formula; space group; functional; result
triclinic sodium manganese gallium fluoride Na₅Mn₂GaF₁₂; P1̄, triclinic; r2SCAN+U; min. optical phonon freq. 64 cm-1
triclinic Cu₂(BF₄)F₃; P1̄, triclinic; r2SCAN+U+rVV10; min. optical phonon freq. 61 cm-1
Mn4Sb2S7; P-1; r2SCAN+rVV10; min. optical phonon freq. -12 cm-1
marcasite lithium superoxide; Pnnm, orthorhombic; r²SCAN; min. optical phonon freq. 159 cm-1
monoclinic lithium aluminum tetrafluoride; P2₁/c, monoclinic; r2SCAN+rVV10; "min. optical phonon freq. 87 cm-1; highest Γ-point phonon frequency including LO–TO splitting 823 cm-1; total bandwidth of hyperbolic dispersion 459 cm-1; wavenumber of the lowest infrared-active vibration 250 cm-1"
tetragonal beryllium chromium oxide Be₁₅CrO₁₆; P4̄m2, tetragonal; r2SCAN+U; min. optical phonon freq. 36 cm-1
FeNbO4; Pbcn; r2SCAN+U; min. optical phonon freq. 90 cm-1
Nd2CuSbSe5; Pnma; r2SCAN+rVV10; "min. optical phonon freq. 30 cm-1; highest Γ-point phonon frequency including LO–TO splitting 247 cm-1"
orthorhombic vanadium tungsten oxide V₂WO₈; Pmmn, orthorhombic; r2SCAN+rVV10; "min. optical phonon freq. 11 cm-1; highest Γ-point phonon frequency including LO–TO splitting 1077 cm-1"
orthorhombic LaO(O₂); Cmcm, orthorhombic; r2SCAN+rVV10; min. optical phonon freq. 67 cm-1
keatite (silicon dioxide); P4₃2₁2, tetragonal; r²SCAN; "min. optical phonon freq. 14 cm-1; width of the range with a negative dielectric constant within the 770–1250 cm⁻¹ window 110 cm-1"
tetragonal vanadyl molybdate; P4/n, tetragonal; r2SCAN+U+rVV10; min. optical phonon freq. 118 cm-1
monoclinic beryllium aluminum chromium oxide Be₄Al₇CrO₁₆; Pm, monoclinic; r2SCAN+U; min. optical phonon freq. 166 cm-1
monoclinic VBO₄; P2/c, monoclinic; r²SCAN; "min. optical phonon freq. 56 cm-1; width of the range with a negative dielectric constant within the 770–1250 cm⁻¹ window 195 cm-1"